Computed values

BiRuO4 [C2]
functional: r²SCAN+rVV10
magnetic moment: 0.0 μB/atom

Th3Ni3Bi4 [R3m]
functional: r²SCAN
magnetic moment: 0.0 μB/atom

MnMoC [Pna2$_{1}$]
functional: r²SCAN
magnetic moment: 0.0 μB/atom

ErFe3N4 (erbium iron nitride) [Pmn2_1]
functional: r²SCAN
remark: 4f moments left out
magnetic moment: 0.0 μB/atom

Sn$_{5}$AuGe [P3m1]
functional: r²SCAN
magnetic moment: 0.0 μB/atom

BeScCF [P6$_{3}$mc]
functional: r²SCAN
magnetic moment: 0.0 μB/atom

Cd$_{3}$Pr$_{2}$Sb$_{4}$ [P6$_{3}$mc]
functional: r²SCAN+rVV10
remark: 4f moments left out
magnetic moment: 0.0 μB/atom

AsTeO4Br [I4/mmm]
functional: r²SCAN+rVV10
magnetic moment: 0.0 μB/atom